Calculated properties

Formula, Method, N(E) within ~0.2 eV of EF [states/eV per atom], Arithmetic mean of the Voigt and Reuss shear moduli [GPa], E_Hill [GPa], c11 [GPa], c12 [GPa], c44 [GPa]
C15 ZrZn2, DFT-PBE, 1.304, 52.88, 135.7, 173.3, 69.33, 53.48